Task: estimate the a collision-limit estimate on r2SCAN-D4//PBE0-D3(BJ) result for the gas-phase reaction Mo(CO)5(py) → Mo(CO)4(py) + CO (py: pyridine) (remark: not checked against measurements).
Answer: log10 of the upper-bound first-order rate constant (s⁻¹) in the high-pressure limit at 200 °C 1.0, log10 of the upper-bound first-order rate constant (s⁻¹) in the high-pressure limit at 300 °C 4.1 and log10 of the upper-bound first-order rate constant (s⁻¹) in the high-pressure limit at 400 °C 6.3

Task: estimate the rev-vdW-DF2 result for an adlayer of NH3 on Si-terminated tetragonal MoSi2(112) (1.24 nm² cell).
Answer: φ (coverage 0.8 nm⁻²) 3.56 eV, mean Bader charge per adsorbate at 0.8 per nm² 0.03 e, φ (coverage 3.2 nm⁻²) 2.03 eV, mean Bader charge per adsorbate at 3.2 per nm² -0.08 e, φ (coverage 4.8 nm⁻²) 2.21 eV and mean Bader charge per adsorbate at 4.8 per nm² -0.17 e

Q: What does HSE06 give for zinc incorporated on the silicon sublattice in β-Si3N4 (charge -1, spin 1/2, about Cs symmetry, nucleus: N with 2 Si at 1.74 Å and 1 Zn at 1.99 Å, with the most spin)?
A: The p-projected spin magnetization within the atom's PAW sphere is 0.492 electrons.

Q: What does HSE06 on r2SCAN geometries give for an O atom (bonded to 1 In and 2 Ga; 3.65 Å from the defect) at interstitial H (charge +1; as a hydroxyl; nearest metals In at 2.6 Å, In at 2.7 Å, Ga at 2.8 Å, In at 2.8 Å and Ga at 2.9 Å) in a-InGaO (In:Ga = 1:1) (remark: such values missed their lab check; a learned potential made the glass)?
A: The ¹⁷O quadrupolar coupling constant C_Q is 3.96 MHz.